DFT results

## rhombohedral Li$_{2}$ClBr in R$\bar{3}$m, neutral Li-site vacancy (V$_{Li}$), 28-atom cell
GGA-PBE results
average outward displacement of the defect's nearest neighbors: 0.085 Å
greatest distance moved by any host atom: 0.157 Å

## Ca3PCl3 in Pm-3m, neutral P vacancy, 28-atom cell
GGA-PBE results
average outward displacement of the defect's nearest neighbors: 0.055 Å
greatest distance moved by any host atom: 0.055 Å

## tetragonal SrTiO$_{3}$ in P4/mmm, neutral Sr-site vacancy (V$_{Sr}$), under +1.5% of biaxial strain in the (001) plane, 30-atom cell
GGA-PBEsol results
average outward displacement of the defect's nearest neighbors: 0.074 Å
greatest distance moved by any host atom: 0.090 Å

## A15 Ti$_{3}$Au, neutral Au-site vacancy (V$_{Au}$), 32-atom cell
r²SCAN results
average outward displacement of the defect's nearest neighbors: 0.029 Å
greatest distance moved by any host atom: 0.031 Å

## monoclinic ScB$_{7}$N$_{8}$ in Cm, neutral N-site vacancy (V$_{N}$) (site 7 of 8), 48-atom cell
rev-vdW-DF2 results
average outward displacement of the defect's nearest neighbors: -0.027 Å
greatest distance moved by any host atom: 0.062 Å

## orthorhombic TaSbO$_{5}$ in Amm2, neutral Ta-site vacancy (V$_{Ta}$), 28-atom cell
GGA-PBEsol results
average outward displacement of the defect's nearest neighbors: 0.070 Å
greatest distance moved by any host atom: 0.714 Å

## trigonal GeBi$_{4}$Te$_{7}$ in P$\bar{3}$m1, neutral Bi-site vacancy (V$_{Bi}$) (site 1 of 2), 36-atom cell
rVV10 results
average outward displacement of the defect's nearest neighbors: -0.060 Å
greatest distance moved by any host atom: 0.234 Å

## Ta3MoSe8 in P1, neutral Se vacancy (site 4 of 8), 24-atom cell
PBE+D3(BJ) results
average outward displacement of the defect's nearest neighbors: 0.203 Å
greatest distance moved by any host atom: 0.419 Å

## Hf2SSe3 in P3m1, neutral S-on-Se antisite (site 3 of 3), 24-atom cell
PBE+D3(BJ) results
average outward displacement of the defect's nearest neighbors: -0.024 Å
greatest distance moved by any host atom: 0.024 Å

## orthorhombic ZrSnS$_{4}$ in Imma, neutral S-site vacancy (V$_{S}$) (next to 1 Sn and 2 Zr), 24-atom cell
r²SCAN results
average outward displacement of the defect's nearest neighbors: 0.091 Å
greatest distance moved by any host atom: 0.489 Å

## tetragonal SnGeO$_{4}$ in P$\bar{4}$2$_{1}$m, neutral Sn-site vacancy (V$_{Sn}$), 24-atom cell
GGA-PBEsol results
average outward displacement of the defect's nearest neighbors: 0.061 Å
greatest distance moved by any host atom: 0.090 Å

## cristobalite-type BPO$_{4}$ in I$\bar{4}$, neutral O-site vacancy (V$_{O}$), 30-atom cell
r²SCAN results
average outward displacement of the defect's nearest neighbors: -0.259 Å
greatest distance moved by any host atom: 0.513 Å

## orthorhombic TaMo in Cmmm, neutral Mo-site vacancy (V$_{Mo}$), 32-atom cell
GGA-PBEsol results
average outward displacement of the defect's nearest neighbors: -0.040 Å
greatest distance moved by any host atom: 0.062 Å

## ordered W0.5Mo0.5PCl in P3m1, neutral vacant Cl site (next to 3 W), 24-atom supercell at +2.25% (0001) epitaxial strain
PBE+D3(BJ) results
average outward displacement of the defect's nearest neighbors: -0.047 Å
greatest distance moved by any host atom: 0.104 Å

## trigonal Ga$_{6}$N$_{5}$P in P3m1, neutral N-site vacancy (V$_{N}$) (site 1 of 5), 36-atom cell
r²SCAN results
average outward displacement of the defect's nearest neighbors: -0.068 Å
greatest distance moved by any host atom: 0.175 Å

## rhombohedral Ga$_{4}$P$_{3}$As in R$\bar{3}$m, neutral Ga-site vacancy (V$_{Ga}$) (next to 1 Ga and 3 P), 32-atom cell
GGA-PBE results
average outward displacement of the defect's nearest neighbors: 0.069 Å
greatest distance moved by any host atom: 0.614 Å

## trigonal TaW$_{2}$MoN$_{4}$ in P3m1, neutral antisite Mo on the W sublattice (Mo$_{W}$) (site 1 of 2), 32-atom cell
GGA-PBE results
average outward displacement of the defect's nearest neighbors: 0.017 Å
greatest distance moved by any host atom: 0.018 Å

## monoclinic MgZn$_{7}$O$_{8}$ in Pm, neutral O-site vacancy (V$_{O}$) (site 3 of 8), 32-atom cell
GGA-PBE results
average outward displacement of the defect's nearest neighbors: -0.157 Å
greatest distance moved by any host atom: 0.246 Å

## trigonal Cd$_{6}$S$_{3}$SeTe$_{2}$ in P3m1, neutral Te-site vacancy (V$_{Te}$) (site 1 of 2), 36-atom cell
LDA results
average outward displacement of the defect's nearest neighbors: -0.431 Å
greatest distance moved by any host atom: 0.715 Å

## rhombohedral Ti$_{5}$CN$_{4}$ in R$\bar{3}$m, neutral N-site vacancy (V$_{N}$) (site 2 of 2), 40-atom cell
GGA-PBE results
average outward displacement of the defect's nearest neighbors: 0.068 Å
greatest distance moved by any host atom: 0.068 Å

## Ca3BN3 in P4/mmm, neutral N vacancy (5-fold site), 28-atom cell
GGA-PBE results
average outward displacement of the defect's nearest neighbors: 0.062 Å
greatest distance moved by any host atom: 0.151 Å

## SnGeSi2O8 in Imm2, neutral Si vacancy (site 1 of 2), 36-atom cell
GGA-PBEsol results
average outward displacement of the defect's nearest neighbors: 0.160 Å
greatest distance moved by any host atom: 0.334 Å

## hexagonal WAl$_{5}$ in P6$_{3}$22, neutral Al-site vacancy (V$_{Al}$) (site 1 of 3), 48-atom cell
r²SCAN results
average outward displacement of the defect's nearest neighbors: -0.043 Å
greatest distance moved by any host atom: 0.097 Å

## triclinic NiAl$_{7}$ in P$\bar{1}$, neutral Ni-site vacancy (V$_{Ni}$), 32-atom cell
GGA-PBEsol results
average outward displacement of the defect's nearest neighbors: 0.039 Å
greatest distance moved by any host atom: 0.154 Å

## trigonal Sc$_{2}$InAlN$_{4}$ in P3m1, neutral Al-site vacancy (V$_{Al}$), 32-atom cell
GGA-PBEsol results
average outward displacement of the defect's nearest neighbors: 0.264 Å
greatest distance moved by any host atom: 0.346 Å

## cubic Ba$_{2}$ZrTiO$_{6}$ in Fm$\bar{3}$m, neutral antisite Ti on the Ba sublattice (Ti$_{Ba}$), 30-atom cell
GGA-PBEsol results
average outward displacement of the defect's nearest neighbors: -0.042 Å
greatest distance moved by any host atom: 0.594 Å

## In2Ga3PAs4 in Cm, neutral As vacancy (site 4 of 4), 30-atom cell
GGA-PBEsol results
average outward displacement of the defect's nearest neighbors: -0.228 Å
greatest distance moved by any host atom: 0.648 Å

## trigonal CsAlMo$_{2}$O$_{8}$ in P$\bar{3}$m1, neutral antisite Al on the Mo sublattice (Al$_{Mo}$), 36-atom cell
GGA-PBEsol results
average outward displacement of the defect's nearest neighbors: -0.034 Å
greatest distance moved by any host atom: 0.147 Å

## tetragonal Cd$_{2}$SeTe in P$\bar{4}$m2, neutral Cd-site vacancy (V$_{Cd}$), 32-atom cell
GGA-PBEsol results
average outward displacement of the defect's nearest neighbors: -0.265 Å
greatest distance moved by any host atom: 0.393 Å

## Pt2SSe2Te in P3m1, neutral Pt vacancy (next to 6 Se), 24-atom cell
r²SCAN+D3(BJ) results
average outward displacement of the defect's nearest neighbors: -0.005 Å
greatest distance moved by any host atom: 0.451 Å

## HfWO4 in P21, neutral O vacancy (site 4 of 4), 24-atom cell
GGA-PBEsol results
average outward displacement of the defect's nearest neighbors: -0.049 Å
greatest distance moved by any host atom: 0.074 Å

## trigonal Te, neutral vacancy (V$_{Te}$), 27-atom cell
PBE+D3(BJ) results
average outward displacement of the defect's nearest neighbors: -0.216 Å
greatest distance moved by any host atom: 0.227 Å